Calculated properties

Rh (fcc) sigma-9 (114)[11̄0] symmetric tilt boundary containing B, lowest-energy site, one solute atom per 1.23 nm²
functional: DFT-r2SCAN
distance between the boron solute and its closest rhodium neighbor: 2.03 Å
Bader charge of solute B: 0.25 e
V_Vor(B solute): 8.9 Å^3

polar Pca2₁ phase of HfO₂ with 12.5 cat.% Lu and compensating vacancies on 3.12% of O sites, fully relaxed, single Hf₂₈Lu₄O₆₂ SQS
functional: DFT (LDA)
remark: not checked against measurements
one third of the trace of the optical dielectric tensor: 5.02

the gas-phase ion-pair formation e⁻ + ScCl → Sc⁺ + Cl⁻ + e⁻
functional: r²SCAN-D4//ωB97X-D3(BJ)
remark: not checked against measurements; a ground state's spin is unsure; an electronic state is unsure
thermodynamic threshold (T = 0 K): 7.51 eV

gas-phase dissociative electron attachment e⁻ + Hacnac → CH3C(O)CHC(CH3)NH + CH3⁻, parent molecule: 4-methylamino-3-penten-2-one
functional: CCSD(T)//ωB97X-D3(BJ)
remark: not checked against measurements
thermodynamic threshold (T = 0 K): 3.25 eV

formation of the TaHCl⁺/Cl⁻ ion pair in electron collisions with free TaHCl₂ molecules
functional: PBE0-D3(BJ)//ωB97X-D3(BJ)
remark: not checked against measurements
thermodynamic threshold (T = 0 K): 9.20 eV

intermetallic Ni₅Al₃ (space group Cmmm, No. 65), off-center N on Al's site, 2b Wyckoff site of Al, a shorter than b
functional: RPBE
remark: not checked against measurements
formation energy relative to the most stable N site in the extreme Ni-rich limit, where a native defect has zero formation energy: 0.34 eV
formation energy relative to the most stable N site in the extreme Al-rich limit, where a native defect has zero formation energy: 0.88 eV
defect formation energy relative to the lowest-energy N site, with chemical potentials halfway between their extremes: 0.61 eV

otherwise H-covered Si(001)-2×1, reaction SiH3CH3(g) → SiH2CH3* + H* (dissociative adsorption) at the two atoms of one dimer (bare Ge and bare Ge), 2.36 nm² cell
functional: r²SCAN+rVV10
remark: not checked against measurements
adsorption energy of the reactant before it reacts (negative values mean binding): -0.46 eV
E_rxn (product vs. separated reactants): -1.88 eV

diamond cubic Si (space group Fd-3m), B on Si's site next to interstitial Cr, charge +1, spin 2, about Cs symmetry, nucleus: Si with 4 Si at 2.35 to 2.45 Å and 1 Cr at 2.50 Å, 2.5 Å from the atom with the most spin
functional: DFT-HSE06
remark: the isotropic part lacks core polarization
weakest principal silicon-29 hyperfine coupling: 5.26 MHz
²⁹Si A-tensor principal component of second-largest magnitude: 6.94 MHz
²⁹Si A-tensor eigenvalue of greatest magnitude: 8.81 MHz

Ti5Si3 (space group P63/mcm), Zn migration by the vacancy mechanism, on Ti's site, paired with a vacancy of Ti, rich limits set by the pure elements or spontaneous vacancies, ignoring other compounds
functional: PBEsol on r²SCAN geometries
remark: the same calculation in r2SCAN missed its lab check; diffusion in real samples may be far faster
activation energy of diffusion with equilibrium vacancies, Ti-rich: 5.31 eV
activation energy of diffusion with equilibrium vacancies, Si-rich: 3.97 eV

gaseous Hacnac, name: 4-methylamino-3-penten-2-one
functional: r²SCAN-D4//ωB97X-D3(BJ)
remark: this method's mean absolute error is over its lab check's limit; more diffuse functions might bind the anion more; the ion is at best metastable; a dipole-bound anion wouldn't show in this basis
electron affinity (adiabatic): -0.27 eV

2H-MoSe₂ (space group P6₃/mmc, No. 194), tantalum interstitial defect
functional: r²SCAN+rVV10 with HSE06 band edges
remark: a lower state may be missing; a charge may not be stable
q_max (stable charge states): 3 e

polar Pca2₁ phase of ZrO₂ with 6.25 cat.% Ni and compensating vacancies on 3.12% of O sites, stress-free, one Zr₃₀Ni₂O₆₂ SQS, monodomain, 1 = long axis, 3 = polarization direction with fluorite as the nonpolar reference
functional: DFT (LDA)
remark: not checked against measurements; the gap is narrow, which makes responses unsure
stiffness coefficient C11: 326 GPa
stiffness coefficient C22: 376 GPa
stiffness coefficient C33: 373 GPa
stiffness coefficient C23: 139 GPa
stiffness coefficient C13: 113 GPa
stiffness coefficient C12: 151 GPa

α-quartz SiO₂ (space group P3₂21, No. 154), copper interstitial defect, total magnetic moment 1 μB for q = +2 and 0 μB for q = +1, metastable configuration at q = +1
functional: DFT-r2SCAN
remark: such energies were too low in their lab check
vertical emission energy for recombination of a conduction band electron with the defect in charge state +2: 4.80 eV
vertical photoionisation energy for hole release from charge state +2: 1.80 eV

hydroxylated m-ZrO₂(1̄11) surface (4.5 bridging OH/nm²), reaction MoCl5 → MoCl4* + Cl* at a full inhibitor layer of bis(dimethylamino)dimethylsilane (bound by SiMe2(NMe2)2 + H* → SiC4H12N* + C2H7N; 2.3 per nm²), less one molecule per cell,, supercell area of 1.33 nm²
functional: ωB97M-V//r²SCAN+rVV10
remark: not checked against measurements; in the adsorbed product the ligand only bridges to the surface; other bonds change too
ΔE_r for forming the adsorbed products from the non-interacting reactants: -3.78 eV

gas-phase reaction Y(acac)3 → Y(acac)2 + acac, acac: acetylacetonato
functional: PBE0-D3(BJ)
remark: not checked against measurements; the functionals disagree widely
bond dissociation energy at 298 K (as an enthalpy): 478.4 kJ/mol
reaction entropy ΔS_r (298 K, 1 bar): 197 J/(mol K)

product adduct in the gas-phase ligand-exchange reaction of Zn(CH₃)₂ with AlCl₃ to give Zn(CH₃)Cl and Al(CH₃)Cl₂, total electron spin 0
functional: ωB97X-D3(BJ)
separation of the aluminum and carbon atoms between which the reaction forms a bond: 1.93 Å
Mayer bond order of the Al–C bond formed in the reaction: 1.14